First-principles data

When the reaction [C2F3O2]* + HfCp(NMe2)3 → NMe2* + [C2F3O2]Hf(C5H5)(NMe2)2 (HfCp(NMe2)3 = (cyclopentadienyl)tris(dimethylamido)hafnium) at a full inhibitor layer of CF3COOH (bound by CF3COOH + NH2* → C2O2F3* + NH3; 3.4 per nm²) on a-Si3N4 surface bearing 4.3 NH2 groups and 4.3 NH groups per nm² (supercell area 1.16 nm², p_gas = 10 Pa) is calculated with transition-state theory on rev-vdW-DF2//r2SCAN+rVV10 (remark: not checked against measurements; a higher saddle may lie on the way; its edge-sharing tetrahedra may be unusually reactive; one patch of a glass that a learned potential made; the slab has a lower form; with estimated vibrations), the log10 of the net rate per site in s⁻¹, ignoring competing reactions (150 °C) is -34.2, the log10 of the net rate per site in s⁻¹, ignoring competing reactions (250 °C) is -28.5 and the log10 of the net rate per site in s⁻¹, ignoring competing reactions (350 °C) is -24.6.
When Rh(211) with adsorbed SiOC(CH3)(CHC(CH3)(O)) is calculated with RPBE//rev-vdW-DF2 (remark: the same calculation in rev-vdW-DF2 missed its lab check), the formation energy (against CH4(g), H2O(g), SiH4(g) and H2(g)) is 3.64 eV.
When gaseous Ti(N(CH3)2)3Cp (10 Pa in N2 carrier gas at 100 Pa) is calculated with unimolecular rate theory on CCSD(T)//PBE0-D3(BJ) (remark: the same calculation in ωB97M-V missed its lab check on main-group rates), the log10 of the total one-step unimolecular decomposition rate in s⁻¹ (100 °C) is -5.1, the log10 of the total one-step unimolecular decomposition rate in s⁻¹ (200 °C) is -1.4, the log10 of the total one-step unimolecular decomposition rate in s⁻¹ (300 °C) is 1.0, the log10 of the total one-step unimolecular decomposition rate in s⁻¹ (400 °C) is 2.8 and the temperature at which the total one-step unimolecular decomposition rate reaches 0.01 s⁻¹ is 180 °C.
We ran ωB97M-V/SMD//B3LYP-D4 on the third transition state in the aqueous cleavage of the Si-O bond of Si(OSiH3)2F-OSiH3 (a cluster model of SiO2) by water (helped by H3PO4) (3 further explicit waters, etchant at 1 mol/L, associative path; at this point: H transfer) and found that its Si-O Wiberg bond order (bond to the leaving group) is 0.44, its intrinsic atomic orbital charge on the central Si is 1.91 e and its intrinsic atomic orbital charge on the leaving O is -0.91 e.
When an O atom (bonded to 3 Ga; 2.94 Å from the defect) at an O vacancy (charge 0; the missing O was bonded to 3 Ga; nearest metals Ga at 1.6 Å, Ga at 1.6 Å, Ga at 1.9 Å, Ga at 3.4 Å and Ga at 3.5 Å) in a-Ga2O3 is calculated with LAK on r2SCAN geometries (remark: such values missed their lab check; a learned potential made the glass; the sign means little, as η is near 1), the quadrupole coupling C_Q of ¹⁷O is 3.98 MHz.
We ran r2SCAN on a N atom occupying an O lattice site in wurtzite beryllium monoxide (remark: the spin is unsure) and found that its local moment on the N atom (charge +4, in its PAW sphere) is 0.49 μB, its local moment on the N atom (charge +3, in its PAW sphere) is 1.00 μB, its local moment on the N atom (charge +2, in its PAW sphere) is 0.57 μB, its local moment on the N atom (charge +1, in its PAW sphere) is 1.05 μB and its local moment on the N atom (charge 0, in its PAW sphere) is 0.50 μB.
When C on Si's site near the interface of nitrided SiO2 on the polar faces of 4H-SiC (5.8 Å into the 4H-SiC from interface 1, the Si face, (0001), of 4H-SiC against nitrided SiO2, at a site bonded to 4 C) is calculated with r2SCAN (remark: one site in one model; the same calculation in HSE06 missed its lab check), the effective correlation energy U (charge 0) is 3.23 eV and the effective correlation energy U (charge -1) is 0.01 eV.
We ran G₀W₀@r2SCAN + r2SCAN relaxation energies on a B atom occupying a P lattice site in B3 aluminum monophosphide (remark: not converged with the cell's size; not checked against measurements) and found that its transition level above valence band (-1/-2) is 1.55 eV.